Simulation summary

## gaseous RhCl(CO)2, 10 Pa in N₂ diluent (100 Pa)
unimolecular rate theory on ωB97M-V//PBE0-D3(BJ) results
remark: this method missed its lab check on main-group rates; faster routes may be missing
log10 of an upper bound on the total one-step unimolecular decomposition rate in s⁻¹ (100 °C): -9.1
log10 of an upper bound on the total one-step unimolecular decomposition rate in s⁻¹ (200 °C): -3.2
log10 of an upper bound on the total one-step unimolecular decomposition rate in s⁻¹ (300 °C): 0.6
log10 of an upper bound on the total one-step unimolecular decomposition rate in s⁻¹ (400 °C): 3.3

## gaseous Pt(PF3)4, 10 Pa in 100 Pa of N2
unimolecular rate theory on r2SCAN-D4//PBE0-D3(BJ) results
remark: the same calculation in ωB97M-V missed its lab check on main-group rates
log10 of an upper bound on the total one-step unimolecular decomposition rate in s⁻¹ (100 °C): 2.6

## gaseous CH3CH2N(CH3)CH3, 10 Pa in 100 Pa of N2
unimolecular rate theory on PBE0-D3(BJ) results
remark: the same calculation in ωB97M-V missed its lab check on main-group rates
log10 of an upper bound on the total one-step unimolecular decomposition rate in s⁻¹ (100 °C): -22.7
log10 of an upper bound on the total one-step unimolecular decomposition rate in s⁻¹ (200 °C): -13.6
log10 of an upper bound on the total one-step unimolecular decomposition rate in s⁻¹ (300 °C): -7.7
log10 of an upper bound on the total one-step unimolecular decomposition rate in s⁻¹ (400 °C): -3.5
temperature at which an upper bound on the total one-step unimolecular decomposition rate reaches 0.01 s⁻¹: 450 °C

## gaseous CH2CCHNCH2, 10 Pa in N₂ diluent (100 Pa)
unimolecular rate theory on PBE0-D3(BJ) results
remark: the same calculation in ωB97M-V missed its lab check on main-group rates; faster routes may be missing
log10 of an upper bound on the total one-step unimolecular decomposition rate in s⁻¹ (100 °C): -18.9
log10 of an upper bound on the total one-step unimolecular decomposition rate in s⁻¹ (200 °C): -11.2
log10 of an upper bound on the total one-step unimolecular decomposition rate in s⁻¹ (300 °C): -6.3
log10 of an upper bound on the total one-step unimolecular decomposition rate in s⁻¹ (400 °C): -3.1
temperature at which an upper bound on the total one-step unimolecular decomposition rate reaches 0.01 s⁻¹: 445 °C

## gaseous Cu(P(CH3)3)Cp, 10 Pa in N₂ diluent (100 Pa)
unimolecular rate theory on PBE0-D3(BJ) results
remark: the same calculation in ωB97M-V missed its lab check on main-group rates
log10 of an upper bound on the total one-step unimolecular decomposition rate in s⁻¹ (100 °C): -13.6
log10 of an upper bound on the total one-step unimolecular decomposition rate in s⁻¹ (200 °C): -7.0
log10 of an upper bound on the total one-step unimolecular decomposition rate in s⁻¹ (300 °C): -2.7
log10 of an upper bound on the total one-step unimolecular decomposition rate in s⁻¹ (400 °C): 0.3
temperature at which an upper bound on the total one-step unimolecular decomposition rate reaches 0.01 s⁻¹: 320 °C